We ran r²SCAN on anatase TiO₂ (I41/amd) doped with Si on 3.12% of the Ti sites (9.1×10²⁰ cm⁻³) (neutral dopant in a -42m configuration, repeated periodically, cell clamped at the dopant-free r2SCAN lattice) (remark: not checked against measurements) and found that its mean radius R1 of the first coordination shell of Si is 1.804 Å, its smallest interatomic separation between Si and its nearest neighbors (NN) is 1.778 Å, its length of the longest bond between silicon and its nearest neighbours is 1.817 Å, its deviation of the silicon position from the ideal site is 0.00 Å and its avg. NN bond length of the replaced host atom (undoped) is 1.951 Å.